{"compound": "ErPtSi", "space_group": "Pnma, no. 62", "system": "(201) face", "method": "r2SCAN", "work function φ [eV]": 3.64}
{"compound": "LiMgAg₃", "space_group": "P4/mmm, no. 123", "system": "(111) face", "method": "r2SCAN", "work function φ [eV]": 3.83}
{"compound": "ZrIr₂", "space_group": "Fd-3m, no. 227", "system": "(100) face", "method": "r2SCAN", "work function φ [eV]": 4.20}
{"compound": "L11 PdPt", "space_group": "R-3m", "system": "(01-15) surface", "method": "r2SCAN+rVV10", "work function φ [eV]": 5.22}
{"compound": "ZrMnGe", "space_group": "Pnma, no. 62", "system": "(101) face", "method": "r2SCAN", "work function φ [eV]": 3.59}
{"compound": "Sc₆Zr₂N", "space_group": "C2/c, no. 15", "system": "(241) face", "method": "r2SCAN", "work function φ [eV]": 3.43}
{"compound": "ZrVMo", "space_group": "Imma, no. 74", "system": "(010) face", "method": "r2SCAN", "work function φ [eV]": 3.88}
{"compound": "La3Ac", "space_group": "I4/mmm", "system": "(111) surface", "method": "r2SCAN", "work function φ [eV]": 2.93}
{"compound": "Yb₄Ni₂C₅", "space_group": "Pmm2, no. 25", "system": "(120) face", "method": "r2SCAN", "work function φ [eV]": 2.80}
{"compound": "VCr", "space_group": "Pm-3m, no. 221", "system": "(211) face", "method": "r2SCAN", "work function φ [eV]": 3.96}
{"compound": "RbTi2OSe2", "space_group": "P4/mmm", "system": "(001) surface", "method": "r2SCAN", "work function φ [eV]": 1.04}
{"compound": "Hf2MoO6", "space_group": "P-1", "system": "(01-1) surface", "method": "r2SCAN+rVV10", "work function φ [eV]": 4.67}